According to r2SCAN with semicore states, a Zn atom (bonded to 4 O at 1.94 to 2.04 Å) (the higher in coupling of 2 such) in a-In-Zn-O (cation ratio In:Zn = 1:5) (sample 3, generated by quenching, no defect introduced) (remark: such values missed their lab check; a learned potential made the glass) has a C_Q(⁶⁷Zn) of 25.1 MHz.
According to LAK on r2SCAN geometries, a Zn atom (with a share of the trapped electrons; neighbours O at 1.98, 2.12 and 2.34 Å; nearest metal Zn at 2.40 Å; 3.78 Å from the defect) at interstitial H (charge -1; as a hydroxyl; nearest metals Ga at 2.4 Å, Ga at 2.5 Å, Zn at 2.8 Å, Ga at 2.8 Å and Zn at 3.3 Å) in a-Ga-Zn-O (cation ratio Ga:Zn = 1:2) (remark: such values missed their lab check; a learned potential made the glass; it may ionize in a larger cell; metals trap two of the electrons, and in HSE06 such forms are almost never as stable as charge +1; includes a lasting rearrangement of the glass) has a C_Q(⁶⁷Zn) of -30.9 MHz and a η (EFG) of 0.67.
At the HSE06 on r2SCAN geometries level, a Zn atom (bonded to 4 O; 2.14 Å from the defect) at an O vacancy (charge +2; the missing O was bonded to 3 In and 1 Zn; nearest metals Zn at 2.1 Å, In at 2.2 Å, In at 2.4 Å, In at 2.6 Å and In at 3.5 Å) in amorphous In-Ga-Zn oxide (In:Ga:Zn = 2:1:3) (remark: such values missed their lab check; a learned potential made the glass; includes a lasting rearrangement of the glass) shows a C_Q(⁶⁷Zn) of 27.1 MHz.
According to LAK on r2SCAN geometries, a Zn atom (bonded to 4 O at 1.92 to 2.10 Å) in a-In-Zn-O (cation ratio In:Zn = 1:2) (sample 7, generated by quenching, no defect introduced) (remark: such values missed their lab check; a learned potential made the glass; the sign means little, as η is near 1) has a C_Q(⁶⁷Zn) of -19.2 MHz.